Calculated properties

formula	symmetry	case	method	theoretical E_gap [eV]	experimental value
orthorhombic Pt6MnLi5	Immm	constrained to the Mg5MnPt6 lattice	DFT-HSE06	0.00	-
orthorhombic CdAu2SiSe4	Pmn2_1	-	evGW0@PBEsol	1.65	-
triclinic C12H18P2O5	P1	1.5 GPa	DFT (LDA)	1.13	-
CrAu4	I4/m	spins parallel	HISS	0.00	-
cubic AlNiTi6	Pm-3	-	DFT-HSE06	0.00	-
hexagonal Al3Co2W3	P-62m	+1.2% biaxial strain parallel to (11-20)	DFT-HSE06	0.00	-
tetragonal lead(II) tungstate	I4_1/a	constrained to the CaWO4 lattice	DFT-HSE06	3.58	unstrained PbWO4 (scheelite, I41/a): band gap = 3.9 eV
rhombohedral Ca2TlKBr6	R3	-	DFT-r2SCAN	4.50	-
4H-zinc(II) sulfide	-	-	PBE0	3.93	band gap = 3.85 eV (4H)
cubic CuPt7	Fm-3m	-	DFT-r2SCAN	0.00	-
monoclinic Sn5Co2Y4	C2/m	+0.5% biaxial strain parallel to (010)	DFT-HSE06	0.00	-
monoclinic AlIn4N3As2	Cm	-2% uniaxial deformation along [010]	r2SCAN+D3(BJ)	0.00	-